First-principles data

Within ωB97X-D3(BJ), gaseous InH3(AsH3)⁻ (doublet, rearranged, anion of: (arsine)trihydridoindium) is found to have a Hirshfeld charge on In of 0.06 e and a Hirshfeld spin on In of 0.17.